When a zirconium self-interstitial in monoclinic zirconium(IV) oxide (space group P2<sub>1</sub>/c, no. 14) (total magnetization (μB): 0 for q = +4, 1 for q = +3) is calculated with r²SCAN (remark: the host also self-traps holes; such barriers missed their lab check, and real ones can be far lower), the classical capture barrier from the configuration-coordinate curves (hole capture at charge +3) is 0.70 eV and the Marcus capture barrier (hole capture at charge +3) is 0.64 eV.
We ran r2SCAN ΔSCF on r2SCAN+rVV10 geometries on a Hf atom (in Cl2Hf; bonded to 2 Cl, and to 3 O of the surface) of the adsorbed product of the step O-H* + O-HfCl3* → (O)2HfCl2* + HCl (earlier: HfCl4 binds at O-H and loses Cl as HCl) on hydroxylated α-Al<sub>2</sub>O<sub>3</sub>(0001) surface with 15.3 bridging OH groups per nm² (surface coverage 0.73 nm⁻²) (remark: not checked against measurements; the product may have lower forms; less sure for a transition metal in a compound) and found that its core-level Hf 4f7/2 binding-energy shift (relative to Hf bonded to 4 Cl in gaseous HfCl4) is -3.57 eV, its initial-state part of the Hf 4f7/2 shift (relative to Hf bonded to 4 Cl in gaseous HfCl4) is -2.78 eV and its final-state (screening) part of the Hf 4f7/2 shift (relative to Hf bonded to 4 Cl in gaseous HfCl4) is -0.79 eV.
We ran DD-PBE0 on HSE06 geometries on zirconium at the hafnium position next to zirconium at the hafnium position in monoclinic hafnium(IV) oxide (spin-1/2 center with charge -1 and roughly C1 symmetry) and found that its net spin on all the Hf atoms is 0.13 electrons, its net spin on all the O atoms is 0.32 electrons and its net spin on all the Zr atoms is 0.55 electrons.
We ran LAK on r2SCAN geometries on an O atom (bonded to 2 In and 2 Zn; 3.96 Å from the defect) at an O vacancy holding one H (charge +1; as H on metal; the missing O was bonded to 5 Zn; nearest metals Zn at 1.9 Å, Zn at 2.0 Å, Zn at 2.1 Å, Zn at 2.4 Å and Zn at 2.5 Å) in amorphous In-Zn oxide (In:Zn = 1:2) (remark: such values missed their lab check; a learned potential made the glass) and found that its quadrupole coupling C_Q of ¹⁷O is 3.05 MHz.
When the splitting of surface-bound N<sub>2</sub>H<sub>4</sub> into surface-bound NH<sub>2</sub>NH and H on the rhodium (211) surface already carrying 1.7 ethylcyclopentadienyl ligands per square nanometer (surface cell area 1.78 nm²) is calculated with harmonic transition-state theory on r2SCAN+rVV10//rev-vdW-DF2 (remark: the same calculation in rev-vdW-DF2 missed its lab check on clean surfaces' barriers; the slab's lower magnetic state isn't used), the log10 of the forward rate constant in s⁻¹ (200 °C) is 7.9, the log10 of the forward rate constant in s⁻¹ (300 °C) is 8.8, the log10 of the forward rate constant in s⁻¹ (400 °C) is 9.5 and the log10 of the backward rate constant in s⁻¹ (300 °C, per site at unit coverages) is 3.5.
We ran HSE06 on r2SCAN geometries on Be-substituted InAlP<sub>2</sub> (P-4m2, 6.25% of Al atoms replaced, dopant density 6.8×10²⁰ cm⁻³) (neutral dopants arranged periodically in an ordered alloy, fixed undoped r2SCAN cell, without spin-orbit interaction) (remark: not checked against measurements) and found that its band velocity relative to the undoped band's (corrected for the array's band folding, at the Fermi surface) is 1.01, its spectral weight kept by the unfolded band (at the Fermi surface) is 97 %, its share of the band on Be (at the Fermi surface) is 0.6 % and its share of the band on the replaced atom before doping (at the Fermi surface) is 0.4 %.
When an O atom (bonded to 2 In and 2 Ga at 1.84 to 2.52 Å) in amorphous In-Ga-O with In:Ga = 2:1 (non-defective cell, melt-quench realization 8) is calculated with r²SCAN (remark: such values missed their lab check; a learned potential made the glass), the quadrupole coupling C_Q of ¹⁷O is -3.92 MHz and the field-gradient asymmetry η is 0.70.
We ran r²SCAN on CoSi (cobalt monosilicide) (space group P2<sub>1</sub>3, no. 198) (B20 structure, relaxed shear on (001) along [100]) and found that its stiffness of the softest long-wavelength acoustic wave (at 17.5% shear strain) is 18.4 GPa.
When an O atom (bonded to 2 In, 1 Ga and 1 Zn; to 1 In, 1 Ga and 1 Zn without the defect; 2.62 Å from the defect) at interstitial H (charge -1; as H on metal; nearest metals Zn at 1.9 Å, In at 1.9 Å, Zn at 2.1 Å, Zn at 2.2 Å and In at 3.4 Å) in amorphous In-Ga-Zn oxide (In:Ga:Zn = 2:1:3) is calculated with HSE06 on r2SCAN geometries (remark: such values missed their lab check; a learned potential made the glass; usually not the lowest form at this charge; includes a lasting rearrangement of the glass), the quadrupole coupling C_Q of ¹⁷O is 3.62 MHz.
When a germanium vacancy in alpha-quartz germanium(IV) oxide (space group P3<sub>1</sub>21, no. 152) (total magnetization (μB): 1 for q = -3, 0 for q = -4) is calculated with r2SCAN + one-dimensional multiphonon theory with HSE06 coupling (remark: one charge is never the lowest (negative U); an unsure charge correction; one vibration describes it poorly; from an extrapolated curve; other routes probably dominate; such values missed their lab check badly, and real capture can be far faster), the direct multiphonon capture cross-section at 300 K (hole capture at charge -4) is 2.5e-20 cm².
We ran r²SCAN on Ag on Ni's site in NiSi2 (space group Fm-3m) and found that its Bader charge of Ag is -0.89 e, its magnetic moment of Ag is 0 μB, its relaxation volume is 15.7 Å³ and its shortest Ag-Si distance is 2.49 Å.
When Si<sub>2</sub>Cl<sub>6</sub>* → SiCl<sub>2</sub>SiCl<sub>3</sub>* + Cl* on Si-terminated PtSi(011) (b < a < c) with 15.8 Si nm⁻² preadsorbed (surface cell area 1.58 nm²) is calculated with harmonic transition-state theory on rev-vdW-DF2 (remark: this method missed its lab check on clean surfaces' barriers; the search may have missed a lower arrangement of the layer; DFT didn't follow the whole path; may be too fast, as any rise to the separated fragments isn't counted), the log10 of the forward rate constant in s⁻¹ (200 °C) is 7.2, the log10 of the forward rate constant in s⁻¹ (300 °C) is 8.0, the log10 of the forward rate constant in s⁻¹ (400 °C) is 8.6 and the log10 of the reaction probability per collision from the gas (300 °C) is -4.2.
We ran transition-state theory on r2SCAN+rVV10 on the reaction Si-O + HCl → Si-Cl + H-O of one molecule with one Si-O bond in amorphous SiOCN network in which 11% of the atoms are hydrogen (simulation cell Si<sub>40</sub>O<sub>40</sub>N<sub>18</sub>C<sub>10</sub>H<sub>14</sub>) (attack at the Si of one SiO4 unit, 1.6 Å bond taken as typical, leaving O shared by 2 Si with a bridging angle of 142°) (remark: not checked against measurements; the glass is a bond-switching model; the attacked bond doesn't fully break; no tunnelling or back reaction) and found that its log10 of the prefactor in s⁻¹ (including the zero-point term, 25 °C) is 11.2, its log10 of the rate constant in s⁻¹ (once the molecule is beside the bond, 400 °C) is -1.6, its log10 of the rate per bond in s⁻¹ (in equilibrium with the gas at 1 bar, 400 °C) is -7.4, its log10 of the prefactor in s⁻¹ (including the zero-point term, 400 °C) is 11.7, its log10 of the rate constant in s⁻¹ (once the molecule is beside the bond, 900 °C) is 4.2 and its log10 of the rate per bond in s⁻¹ (in equilibrium with the gas at 1 bar, 900 °C) is -1.9.
We ran r2SCAN on HSE06 geometries on oxygen at an interstitial site next to tellurium on a lattice site in c-elemental silicon (charge +1, spin 1/2, about Cs symmetry, nucleus: Si with 4 Si at 2.35 to 2.36 Å, 5.75 Å from the atom with the most spin, mean of 2 alike, the lower in isotropic coupling's size of 2 such) (remark: probably depends on the cell's size; the isotropic part lacks core polarization) and found that its isotropic ²⁹Si hyperfine coupling a is -18.7 MHz and its axial ²⁹Si hyperfine coupling b (A∥ = a + 2b) is -0.58 MHz.
We ran r²SCAN on carbon interstitial migration in TiAlN<sub>2</sub> (space group I4<sub>1</sub>/amd, no. 141) (C substitutional on a N site by kick-out in the ground state, highest saddle of 3D migration, C coordinated by 2 N + 1 Al + 1 Ti) and found that its vibrational energy ħω of C in the fixed host (lower of two modes across the path) is 61 meV and its vibrational energy ħω of C in the fixed host (higher of two modes across the path) is 141 meV.
We ran LC-ωPBE-D3(BJ)/SMD//B3LYP-D4 on the aqueous oxidation of the Si-Ge bond of SiH(OH)2-GeH3 (a cluster model of SiGe) by H2O2 with NH3 (3 further explicit waters, etchant at 1 mol/L, its parts already together, multistep oxidation) (remark: this method missed its lab check) and found that its Gibbs energy of the reactant complex relative to the separated reactants (25 °C) is 21.2 kJ/mol, its Gibbs energy of the first transition state relative to the separated reactants (Si-O forms and H transfer, 25 °C) is 43.9 kJ/mol, its Gibbs energy of the intermediate relative to the separated reactants (adduct, 25 °C) is 34.5 kJ/mol, its Gibbs energy of the second transition state relative to the separated reactants (Ge-O forms, Si-Ge breaks, O-O breaks and 2 H transfers, 25 °C) is 75.0 kJ/mol and its Gibbs energy of the product complex relative to the separated reactants (25 °C) is -439.4 kJ/mol.
When the reaction Al-O + HBr → Al-Br + H-O of one molecule with one Al-O bond in Al<sub>3</sub>O<sub>3</sub>N (amorphous) (at one 1.74 Å bond picked for a low transition state, with the attacked Al bonded to 2 O and 2 N, and the leaving O to 3 Al at angles of 90° and 124° to the bond, in the product) is calculated with r2SCAN+rVV10 (remark: a learned potential made the glass; other bonds change too; the molecule falls apart with no barrier; the attacked bond doesn't fully break), the Bader charge of the attacked Al is 2.45 e, the Bader charge of the leaving O is -1.54 e, the Bader charge of the molecule's Br is -0.80 e and the Bader charge of the transferred H is 0.66 e.
When the Nb(110) surface carrying 6.5 adsorbed hydrogen atoms per nm², with no termination before adsorption (0.92 nm² surface cell) is calculated with r2SCAN+rVV10, the mean Bader charge before the modification (surface Nb bonded to 2 H of the added atoms) is -0.10 e, the mean Bader charge after the modification (surface Nb bonded to 2 H of the added atoms) is 0.33 e, the mean length of the intact back bonds to Nb before the modification (surface Nb bonded to 2 H of the added atoms) is 2.827 Å and the mean length of the intact back bonds to Nb after the modification (surface Nb bonded to 2 H of the added atoms) is 2.853 Å.
When the recoil ejection of Si from the surface of bare (0001) surface of β-Si<sub>3</sub>N<sub>4</sub> in a reconstructed form (Si bound to the surface by 3 Si-N bonds and 0.66 Å lower than the top atom of the slab, kicked 25° off the outward normal along a random unobstructed azimuth, 1.50 nm² lateral cell, 0 K) is calculated with r2SCAN+rVV10 on r2SCAN geometries (remark: not checked against measurements), the frozen-atom removal energy (to take neutral Si far away with every atom frozen) is 13.30 eV.
We ran r²SCAN on hydrogen interstitial (H_i) in a-In-Hf-Zn-O with In:Hf:Zn = 3:1:2 (q = -1, H–Zn = 1.64 Å, H–In = 1.94 Å, nearest O at 2.74 Å from H) (remark: a learned potential made the glass; this method's wavenumbers just missed their lab check) and found that its highest harmonic wavenumber of H is 1633 cm-1 and its Bader charge of H is -0.47 e.
When Zn on Si's site near the interface of amorphous SiO2 on amorphous InGaZnO4 (2.3 Å into the amorphous SiO2 from interface 1, at a site bonded to 4 O, Fermi level at the VBM of amorphous InGaZnO4, against hcp Zn and Si) is calculated with HSE06 (remark: one site in one model; a hybrid's energy for a metal is a doubtful reference; not checked against measurements), the formation energy (charge -1) is 10.36 eV and the formation energy (charge -2) is 13.10 eV.
When interstitial fluorine in amorphous InGaZnO<sub>4</sub> quenched at 3 K/ps (avg. over sites) is calculated with r2SCAN + transition-state theory (remark: a learned potential made the glass; not checked against measurements; a lower hop is often missed; one hop doesn't show how mobile it is), the log10 of the lowest-barrier hop's rate per second (charge -1, F moves to another place, at 100 °C) is 0.0, the log10 of the lowest-barrier hop's rate per second (charge -1, F moves to another place, at 250 °C) is 3.7 and the log10 of the lowest-barrier hop's rate per second (charge -1, F moves to another place, at 400 °C) is 5.8.
When the gas-phase ligand exchange ZnCl2 + SiH2I2 → ZnClI + SiH2ClI is calculated with PW6B95-D3(BJ)//ωB97X-D3(BJ) (remark: not checked against measurements), the reaction enthalpy at 298 K is -37.1 kJ/mol.
When a nitrogen self-interstitial next to yttrium at the aluminum position in wurtzite aluminium nitride (charge 0, spin 1/2, about Cs symmetry, nucleus: Y with 6 N at 2.16 to 2.86 Å, part of the defect, 2.28 Å from the atom with the most spin) is calculated with r2SCAN on HSE06 geometries, the net spin on the atom (in its Voronoi cell) is 0.042 electrons.
When the hydrolysis of the Si–O bond of Si(OH)<sub>2</sub>F-OH in aqueous solution (associative pathway in pure water, 3 extra explicit H2O) is calculated with ωB97M-V/SMD//B3LYP-D4 (remark: this method missed its lab check), the Gibbs energy of the reactant complex relative to the separated reactants (25 °C) is 5.4 kJ/mol, the Gibbs energy of the first transition state relative to the separated reactants (Si-O forms, 25 °C) is 34.1 kJ/mol, the Gibbs energy of the first intermediate relative to the separated reactants (adduct, 25 °C) is 33.7 kJ/mol, the Gibbs energy of the second transition state relative to the separated reactants (2 H transfers, 25 °C) is 59.5 kJ/mol, the Gibbs energy of the second intermediate relative to the separated reactants (adduct, 25 °C) is 47.5 kJ/mol and the Gibbs energy of the third intermediate relative to the separated reactants (adduct, 25 °C) is 30.4 kJ/mol.
When a Ga atom (bonded to 4 O; 2.88 Å from the defect) at interstitial H (charge -1; as H on metal; nearest metals Ga at 1.6 Å, Ga at 2.7 Å, Ga at 2.9 Å, Zn at 3.2 Å and Zn at 3.4 Å) in amorphous indium gallium zinc oxide with an atomic ratio of In:Ga:Zn = 1:2:1 is calculated with r²SCAN (remark: not checked against measurements; a learned potential made the glass; usually not the lowest form at this charge; without the cell's charged background, about 0.2 eV higher per unit of positive charge; with the core hole its sign may differ), the initial-state Ga 1s binding-energy shift (relative to its element's mean in the defect-free film) is 0.27 eV and the initial-state Ga 1s binding-energy shift (relative to the same atom without the defect) is 0.09 eV.
When an O atom (bonded to 2 Ga and 1 Zn; 1.44 Å from the defect) at interstitial H (charge -1; as a hydroxyl; nearest metals Ga at 2.3 Å, Ga at 2.4 Å, Ga at 2.6 Å, Ga at 2.7 Å and Zn at 3.1 Å) in amorphous Ga-Zn-O with Ga:Zn = 5:1 is calculated with r²SCAN (remark: such values missed their lab check; a learned potential made the glass; metals trap two of the electrons), the quadrupole coupling C_Q of ¹⁷O is -6.12 MHz and the field-gradient asymmetry η is 0.24.
When a vacuum-separated ZrO<sub>2</sub> (001) slab containing 6 cation planes and constructed from the non-centrosymmetric orthorhombic structure (space group Pca2_1) (polar axis [001], (1×2) surface cell of 53 Å² with 2 × (OH⁻ adsorbed on the P+ surface, H⁺ on the P− surface) and 1 Be_Zr + 1 V_O, dopants at the slab center) is calculated with one-shot HSE06 on r2SCAN+rVV10 orbitals and geometries (remark: not checked against measurements; sensitive to the arrangement of H; the k-mesh can miss a band edge), the ionisation energy (polarization's positive face) is 7.30 eV, the ionisation energy (polarization's negative face) is 7.94 eV, the electron affinity (polarization's positive face) is 2.20 eV, the electron affinity (polarization's negative face) is 2.84 eV and the computed band gap (counting any surface states) is 5.10 eV.
When the gas-phase ion-pair formation e⁻ + BH(NMe2) → BH⁻ + NMe2⁺ (rearranged) + e⁻ is calculated with B2GP-PLYP-D3(BJ)//ωB97X-D3(BJ) (remark: not checked against measurements), the thermochemical threshold energy at 0 K is 10.34 eV.
We ran transition-state theory on ωB97M-V//r2SCAN+rVV10 with a CCSD(T) cluster correction on the reaction O-SbI2* + H2O → O-SbI(OH)* + HI (co-reactant's ligand exchange; following O-H* + SbI3 → O-SbI2* + HI; the grafted Sb is bonded to one O of the surface) on α-cristobalite SiO2(101) with 4.9 single silanols per nm² (1.63 nm² cell) (remark: r2SCAN+rVV10 missed its lab check on barriers; a lower path may exist) and found that its log10 of the rate constant of crossing the barrier in s⁻¹ (from the adsorbed state, 300 °C) is 1.8 and its log10 of the rate constant of crossing the barrier in s⁻¹ (from the adsorbed state, 400 °C) is 3.3.
When the aqueous cleavage of the Ge-Ge bond of Ge(OH)2-Ge on an edge of a ten-atom cage cut from germanium and capped with H, as on a (100) face (a cluster model of germanium) by F⁻ (3 further explicit waters, etchant at 1 mol/L, associative path) is calculated with ωB97M-V/SMD//B3LYP-D4 (remark: this method missed its lab check), the electronic energy of the reactant complex relative to the separated reactants is -55.9 kJ/mol, the electronic energy of the first transition state relative to the separated reactants (Ge-F forms) is -10.0 kJ/mol, the electronic energy of the first intermediate relative to the separated reactants (adduct) is -34.9 kJ/mol, the electronic energy of the second transition state relative to the separated reactants (Ge-Ge breaks) is 22.7 kJ/mol, the electronic energy of the second intermediate relative to the separated reactants (with the bond broken and a new group on the center) is 21.8 kJ/mol and the electronic energy of the third transition state relative to the separated reactants (H transfer) is 62.2 kJ/mol.
When beryllium at the silicon position in 4H-carborundum (4H host, defect of charge -2 at the Si site having 4 C atoms between 1.89 and 1.90 Å away) is calculated with r²SCAN (remark: such values missed their lab check; the frozen core may make Si's shifts 10 to 20% too large), the initial-state Si 2p binding-energy shift from the perfect crystal (mean over 11 atoms 3.0 Å from the defect's centre) is -0.96 eV.